Computed values

gaseous Mo(O)Me, name: methyloxomolybdenum by r²SCAN-D4//ωB97X-D3(BJ) (remark: the doublet is spin-contaminated, so the true gap may differ much) => ΔE_elec (doublet − quartet) 0.47 eV
gaseous TiClI⁻, quartet, anion of: chloroiodotitanium by r²SCAN-D4//ωB97X-D3(BJ) (remark: a ground state's spin is unsure) => ΔE_elec (doublet − quartet) 0.31 eV